Task: estimate the r²SCAN result for Pd₈BBi₂ in C2/m.
Answer: unscreened Drude plasma frequency ħω_p 4.18 eV, unscreened plasma energy (minimum over polarisation directions) 3.28 eV, −ε1/ε2 at 633 nm 0.29, total solar absorptance of an opaque surface 38 %, T_lum (film thickness 10 nm) 29 % and width of the hyperbolic region 0.00 eV

Task: estimate the r²SCAN result for Sc6AlSn2 in P-62m.
Answer: unscreened Drude plasma frequency ħω_p 1.83 eV, unscreened plasma energy (minimum over polarisation directions) 1.36 eV, lowest-energy plasmon 13.86 eV, −ε1/ε2 at 633 nm 0.12, total solar absorptance of an opaque surface 51 % and T_lum (film thickness 10 nm) 31 %

Q: What does r²SCAN give for In₃AuPt₂Y₃ in P6̄2m?
A: The unscreened Drude plasma frequency ħω_p is 3.90 eV, the unscreened plasma energy (minimum over polarisation directions) is 2.84 eV, the lowest-energy plasmon is 11.88 eV, the total solar absorptance of an opaque surface is 45 %, the T_lum (film thickness 10 nm) is 21 % and the width of the hyperbolic region is 0.00 eV.

Task: estimate the r²SCAN result for GaPdSr in Pnma.
Answer: unscreened Drude plasma frequency ħω_p 3.62 eV, unscreened plasma energy (minimum over polarisation directions) 3.13 eV, lowest-energy plasmon 11.99 eV, −ε1/ε2 at 633 nm 0.31, total solar absorptance of an opaque surface 40 % and T_lum (film thickness 10 nm) 34 %

Task: estimate the r²SCAN result for Ru₄Ta₃Mg in Pmmm.
Answer: unscreened Drude plasma frequency ħω_p 3.59 eV, unscreened plasma energy (minimum over polarisation directions) 2.73 eV, lowest-energy plasmon 16.62 eV, total solar absorptance of an opaque surface 46 %, T_lum (film thickness 10 nm) 16 % and width of the hyperbolic region 0.00 eV

Task: estimate the r²SCAN result for GaCu₂Y₃ in P4/mmm.
Answer: unscreened Drude plasma frequency ħω_p 3.77 eV, unscreened plasma energy (minimum over polarisation directions) 3.37 eV, lowest-energy plasmon 12.71 eV, −ε1/ε2 at 633 nm 0.08, total solar absorptance of an opaque surface 45 % and T_lum (film thickness 10 nm) 31 %

Task: estimate the r²SCAN result for ZnBa₂Ge₃ in Fmmm.
Answer: unscreened Drude plasma frequency ħω_p 2.97 eV, unscreened plasma energy (minimum over polarisation directions) 1.33 eV, lowest-energy plasmon 11.12 eV, total solar absorptance of an opaque surface 57 %, T_lum (film thickness 10 nm) 30 % and width of the hyperbolic region 0.00 eV

Task: estimate the r²SCAN result for CrPd4PtP in P4/mmm.
Answer: unscreened Drude plasma frequency ħω_p 4.13 eV, unscreened plasma energy (minimum over polarisation directions) 3.87 eV, −ε1/ε2 at 633 nm 0.02, total solar absorptance of an opaque surface 40 %, T_lum (film thickness 10 nm) 18 % and width of the hyperbolic region 0.00 eV

Task: estimate the r²SCAN result for CaCuZnGe2 in I-4m2.
Answer: unscreened Drude plasma frequency ħω_p 4.88 eV, unscreened plasma energy (minimum over polarisation directions) 4.21 eV, lowest-energy plasmon 14.68 eV, total solar absorptance of an opaque surface 49 %, T_lum (film thickness 10 nm) 31 % and width of the hyperbolic region 0.20 eV

Q: What does r²SCAN give for Au4InSb in P2/c?
A: The unscreened Drude plasma frequency ħω_p is 5.04 eV, the unscreened plasma energy (minimum over polarisation directions) is 4.83 eV, the lowest-energy plasmon is 9.95 eV, the −ε1/ε2 at 633 nm is 0.95, the total solar absorptance of an opaque surface is 27 % and the T_lum (film thickness 10 nm) is 24 %.

Task: estimate the r²SCAN result for In₂Ag₂Sr in I4/mmm.
Answer: unscreened Drude plasma frequency ħω_p 5.19 eV, unscreened plasma energy (minimum over polarisation directions) 4.98 eV, lowest-energy plasmon 9.19 eV, −ε1/ε2 at 633 nm 0.53, total solar absorptance of an opaque surface 33 % and T_lum (film thickness 10 nm) 28 %

Q: What does r2SCAN+rVV10 give for antiperovskite SnNd₃N in Pm3̄m?
A: The unscreened Drude plasma frequency ħω_p is 4.15 eV, the lowest-energy plasmon is 6.56 eV, the total solar absorptance of an opaque surface is 50 %, the T_lum (film thickness 10 nm) is 33 % and the interband ε2 averaged over 800–2500 nm is 15.